First-principles data

Formula & Symmetry & System & Theory & Remark & Typical nearest-neighbor distance d(Br–Br) [angstrom] & Typical distance d(Br–Al) to the closest Al atom [angstrom] & Typical nearest-neighbor distance d(Al–Al) [angstrom] \\
\hline
Al & Fm-3m & randomly distributed substitutional Br on Al sites, N$_{defects}$/N$_{sites}$ = 5.8/100 & PBEsol & the lattice partly rebuilt itself on relaxing; a cell changed shape, which a film might not allow & 3.87 & 2.58 & 2.76 \\